Calculated properties

Q³ α-cristobalite SiO$_2$(101) surface (4.9 SiOH nm⁻²), band of the twist of SiH2 bonded to N and O (one mode per cell) at the reacting site after the step O-SiMe3* + SiH2(NEt2)2 → O-SiH2(NEt2)* + SiMe3(NEt2) (earlier: SiMe3(NMe2) binds at O-H and loses NMe2 as HNMe2), simulation cell of 1.6 nm² | PBEsol (remark: such values missed their lab check in r2SCAN+rVV10; the product may have lower forms) | harmonic frequency 726 cm-1